DFT results

Compound & Theory & E(α_p = 10⁴ cm⁻¹) [MV/cm] \\
\hline
1e15 cm⁻³ doped Al3GaAs4 of thickness 0.6 µm & PBE bands matched to HSE06, with golden-rule ionisation and PBE phonon scattering in an energy-diffusion equation & 0.469 \\
2e15 cm⁻³ doped (GeSi)(Si) of thickness 1.38 µm & PBE bands matched to HSE06, with golden-rule ionisation and PBE phonon scattering in an energy-diffusion equation & 0.329 \\